Computed values

formula & case & functional & remark & ΔE_rxn for the ligand-uptake step [eV] \\
\hline
fluorinated α-Al2O3 (0001) surface with an F coverage of 10.2 nm⁻² & reaction Al(Me2amd)* + F* + H(Me2amd)(g) → Al(Me2amd)2* + HF(g) (Me2amd = N,N'-dimethylacetamidinate) at a top Al atom (originally bonded to 3 F and 3 O), on a reconstructed surface, cell area 1.37 nm² & HSE06-D3(BJ)//r2SCAN+rVV10 & not checked against measurements; the starting site has a lower form; the surface has many rebuilt forms, and lower ones may exist & -0.39 \\
bare monoclinic ZrO2(-111) & reaction Zr(CH3COO)* + CH3COOH(g) → Zr(CH3COO)2* + H* (on O) at a top Zr atom (originally bonded to 6 O), 1.33 nm² cell & RPBE//r2SCAN+rVV10 & not checked against measurements; a state may be metastable & -0.49 \\
HfF4(100) & reaction HfCl2* + F* + HCl(g) → HfCl3* + HF(g) at a top Hf atom (originally bonded to 6 F), periodic surface cell, 1.52 nm² in area & RPBE//r2SCAN+rVV10 & not checked against measurements; a state may be metastable & 0.80 \\
clean NiO(100) & reaction Ni(hfac)* + Hhfac(g) → Ni(hfac)2* + H* (on O) at a top Ni atom (originally bonded to 5 O), periodic surface cell, 1.38 nm² in area & r2SCAN+rVV10 & not checked against measurements; crowded by its periodic images & -1.53 \\
fivefold-coordinated site on the α-AlF3 (01-12) surface & reaction Al(HCOO)* + F* + HCOOH(g) → Al(HCOO)2* + HF(g) at a top Al atom (originally bonded to 5 F), periodic surface cell, 1.92 nm² in area & RPBE//r2SCAN+rVV10 & not checked against measurements; a state may be metastable & 0.88 \\
HfF4 in the amorphous phase & reaction Hf(acac)3* + F* + Sn(acac)2(g) → Hf(acac)4* + SnF(acac)(g) at a top Hf atom (originally bonded to 6 F), periodic surface cell, 1.39 nm² in area & rev-vdW-DF2//r2SCAN+rVV10 & not checked against measurements; a state may be metastable; crowded by its periodic images; includes a rearrangement of the surface; one site of one small amorphous model & 0.37 \\
InF3(01-12) & reaction In* + F* + Hacac(g) → In(acac)* + HF(g) at a top In atom (originally bonded to 6 F), periodic surface cell, 1.17 nm² in area & HSE06-D3(BJ)//r2SCAN+rVV10 & not checked against measurements & -0.41 \\
MgCl2(10-14) & reaction Mg* + Cl* + NH3(g) → Mg(NH2)* + HCl(g) at a top Mg atom (originally bonded to 5 Cl), 1.56 nm² cell & rev-vdW-DF2//r2SCAN+rVV10 & not checked against measurements & 0.91 \\
clean (101) surface of anatase TiO2 & reaction Ti(hfac)* + Hhfac(g) → Ti(hfac)2* + H* (on O) at a top Ti atom (originally bonded to 5 O), periodic surface cell, 1.55 nm² in area & RPBE//r2SCAN+rVV10 & not checked against measurements; a state may be metastable; crowded by its periodic images & 1.71 \\
chlorinated monoclinic HfO2(-111), with 9.2 Cl per nm² & reaction Hf* + Cl* + H(Me2amd)(g) → Hf(Me2amd)* + HCl(g) (Me2amd = N,N'-dimethylacetamidinate) at a top Hf atom (originally bonded to 4 O and 3 Cl), 1.31 nm² cell & r2SCAN+rVV10 & not checked against measurements; includes the strain of a crowded layer; may include a rearrangement of the surface & -0.78 \\
fluorinated (10-10)-oriented wurtzite ZnO, fluorine areal density 11.9×10¹⁴ cm⁻² & reaction Zn(hfac)* + F* + Hhfac(g) → Zn(hfac)2* + HF(g) at a top Zn atom (originally bonded to 4 F and 1 O), periodic surface cell, 1.34 nm² in area & HSE06-D3(BJ)//r2SCAN+rVV10 & not checked against measurements; the surface is metastable, as it has a lower form & -0.47 \\
sixfold-coordinated site on ScF3(100) & reaction Sc(CH3)2* + F* + CH4(g) → Sc(CH3)3* + HF(g) at a top Sc atom (originally bonded to 6 F), periodic surface cell, 1.62 nm² in area & RPBE//r2SCAN+rVV10 & not checked against measurements & 3.29 \\